DFT results

With GGA-PBEsol, we obtain for Li₂AgCu₂ (I4/mmm) a DOS within ~0.4 eV of EF of 0.289 states/eV per atom and a highest phonon frequency at q = 0 for the cell used in the calculation of 418.2 cm^-1. Calculations on MgScCo₃Ni (R3m) with r²SCAN yield a DOS within ~0.4 eV of EF of 0.748 states/eV per atom, a spin polarization near the Fermi level of -53.88 %, a highest phonon frequency at q = 0 for the cell used in the calculation of 335.8 cm^-1, a maximum spin magnetic moment on a single atom of 1.626 Bohr magnetons and a formation energy referenced to the F-43m phases of MgScNi₄ and MgScCo₄ of 7.524 meV atom⁻¹. Calculations on Sc₄AsSb₂Bi (P2/m) with GGA-PBEsol yield a DOS within ~0.4 eV of EF of 0.225 states/eV per atom. With HSE, we obtain for hcp elemental silver a DOS within ~0.4 eV of EF of 0.258 states/eV per atom and a highest phonon frequency at q = 0 for the cell used in the calculation of 160.1 cm^-1. With GGA-PBEsol, we obtain for Ag₃Au₂Sn (C2) a DOS within ~0.4 eV of EF of 0.261 states/eV per atom, a highest phonon frequency at q = 0 for the cell used in the calculation of 157.7 cm^-1 and a formation energy referenced to the R32 phases of Au₅Sn and Ag₅Sn of -30.84 meV atom⁻¹. With r²SCAN, we obtain for La₂PtGe₃ (Pmm2) a DOS within ~0.4 eV of EF of 0.424 states/eV per atom. Calculations on HfW₃Se₇Te (P3m1) with mBEEF yield a DOS within ~0.4 eV of EF of 0.150 states/eV per atom. Calculations on HfMo₃S₆Te₂ (P3m1) with HSE06+D3(BJ) yield a DOS within ~0.4 eV of EF of 0.118 states/eV per atom. Calculations on Sc₃N₂ (C2/m) with rMS-RPBEl yield a DOS within ~0.4 eV of EF of 0.371 states/eV per atom. With rVV10, we obtain for V4C2As3P (Pm) a DOS within ~0.4 eV of EF of 0.638 states/eV per atom, a shear modulus (VRH average) of 16.28 GPa, a VRH-averaged elastic modulus E of 45.09 GPa, a highest phonon frequency at q = 0 for the cell used in the calculation of 648.9 cm^-1 and a Poisson's ratio (Hill) of 0.385. With GGA-PBEsol, we obtain for SnCd₅Se₅Te (P3m1) a DOS within ~0.4 eV of EF of 0.160 states/eV per atom, a shear modulus (VRH average) of 27.80 GPa, a VRH-averaged elastic modulus E of 73.11 GPa, an elastic stiffness c11 of 101.2 GPa, an elastic stiffness c12 of 47.06 GPa and an elastic stiffness c13 of 49.91 GPa. With GGA-PBEsol, we obtain for MgFePt₂ (P4/mmm) (remark: doubtful: it relaxed to a cell whose proportions differ from the given one's by over 8%) a DOS within ~0.4 eV of EF of 0.566 states/eV per atom, a spin polarization near the Fermi level of -43.81 % and a maximum spin magnetic moment on a single atom of 3.022 Bohr magnetons.